First-principles data

Compound & Case & Functional & Remark & Change in adsorption energy from the clean surface (positive if weaker) [eV] \\
\hline
HCOOH on EtCp-precovered Rh(211) (1.7 EtCp/nm²) & A = 1.78 nm² & RPBE//rev-vdW-DF2 & the same calculation in rev-vdW-DF2 missed its lab check on clean surfaces; the clean surface's cell may differ in width & 0.13 \\
atomic hydrogen adsorbed on ruthenium (101̄5) with hydrogen preadsorbed at 8.9 atoms/nm² & A = 1.69 nm² & optB88-vdW//rev-vdW-DF2 & the same calculation in rev-vdW-DF2 missed its lab check on clean surfaces; the clean surface's cell may differ in width & 0.19 \\
Si₂H₆ on Ni/Si-terminated NiSi(111) with 1.7 preadsorbed CH₂CHCH₂ per nm² & A = 1.16 nm² & r2SCAN+rVV10//rev-vdW-DF2 & the same calculation in rev-vdW-DF2 missed its lab check on clean surfaces; an adsorbed state may be short-lived; it may split as it lands; it binds differently on the clean surface & 0.13 \\
Ir(hfac)(CO)2 adsorbed on Ir(211) precovered with 5.5 CH3 per nm² & 1.82 nm² cell, hfac: hexafluoroacetylacetonate & optB88-vdW//rev-vdW-DF2 & the same calculation in rev-vdW-DF2 missed its lab check on clean surfaces; an adsorbed state may be short-lived & 1.42 \\
MoBr₄ adsorbed on H-precovered (14.8 nm⁻²) Si-terminated Mo₃Si(110) & A = 1.35 nm² & r2SCAN+rVV10//rev-vdW-DF2 & the same calculation in rev-vdW-DF2 missed its lab check on clean surfaces; the layer rearranges into a higher form than its reference, and a lower one may exist; an adsorbed state may be short-lived; it may split as it lands & 0.17 \\
Si3H8 adsorbed on Si-terminated CoSi2(111) precovered with 3.4 acac per nm² & 1.49 nm² cell, acac: acetylacetonate & RPBE//rev-vdW-DF2 & the same calculation in rev-vdW-DF2 missed its lab check on clean surfaces; the layer has a lower arrangement that the search missed; the clean surface's cell may differ in width & -0.07 \\
MoO₂Br₂ adsorbed on B-precovered Mo(110) with 23.2 B atoms per nm² & A = 1.12 nm² & r2SCAN+rVV10//rev-vdW-DF2 & the same calculation in rev-vdW-DF2 missed its lab check on clean surfaces; a ligand has nearly left the adsorbed molecule; it may split as it lands & 3.94 \\